Compound; Symmetry; System; Functional; Remark; Result
In3Ga3P2As4; Pm; -; DFT-PBEsol; -; "GH 35.01 GPa; modulus of elasticity (Hill average) 89.20 GPa; maximum zone-centre vibrational frequency of the computational cell 329.5 1/cm; E_mix (ref. In3PAs2 and Ga3PAs2, both Pm) 21.75 meV/atom; ν (Hill average) 0.274; Vickers hardness (empirical model) 5.287 GPa"
Ag2In2SO3; Pm, No. 6; -; DFT (r2SCAN); doubtful: so small a gap may close between the k-points; calculated VBM–CBM gap 0.10 eV
AcZn2PN4; I-42m, No. 121; C_N defect, on 1 of 16 sublattice sites; DFT (r2SCAN); -; "unit cell dimension a 5.306 Å; cell length c 7.151 Å; average distance from the dopant site to its nearest neighbor 1.765 Å; relative variation of the volume per atom 0.808 %"
YInAl2N4; I-4, No. 82; v_Al^{×} defect (site 1 of 2), supercell of 40 atoms; DFT-PBEsol; -; "total magnetization of the cell 3 μ_B; maximum local spin moment 0.457 μ_B"
RbKAuSb; Amm2, No. 38; Si_Sb defect (10-fold site), on 1 of 8 sublattice sites; DFT (r2SCAN); -; "calculated widest band gap in the vicinity of the Fermi level 0.569 eV; calculated ε(lowest unoccupied) − ε(highest occupied) 0.444 eV"
VPd6Sb; P4/mmm, No. 123; Sb_V^{×} defect, supercell of 32 atoms; PBEsol+DMFT; -; "largest persistent d-electron local moment in the paramagnet 2.228 μ_B; largest equal-time local magnetic moment of any d shell 2.685 μ_B"
WMoS2Te2; Pm; As substituting for Te (site 2 of 4), 1 in 8; r2SCAN+rVV10; -; substitution energy E_sub 0.69 eV
Mg2Hf2Ti; I4/mmm; -; hybrid DFT (HSE06); -; N(E) within ~0.2 eV of EF 0.507 states/eV per atom
Sc2Ge3S3Te3; R3m, No. 160; -; r2SCAN+rVV10; -; "unit cell dimension a 3.880 Å; cell length c 63.32 Å"
Sc2TiAs3; I4/mmm, No. 139; (110) face, thickness t = 10.6 Å; MVS; -; N(E) within ~0.2 eV of EF 0.382 states/eV per atom
K2Ag2TiS4; P1, No. 1; -; DFT (r2SCAN); -; "unit cell dimension a 7.381 Å; cell length b 8.193 Å; cell length c 8.321 Å; mass density 3.424 g cm⁻³; ⟨dNN⟩ 2.523 Å; mean Ag–neighbor distance (3 nearest neighbors) 2.556 Å"
MoPt3; Pmmm, No. 47; (110) face, thickness t = 4.5 Å; r2SCAN+SOC; -; N(E) within ~0.2 eV of EF 0.802 states/eV per atom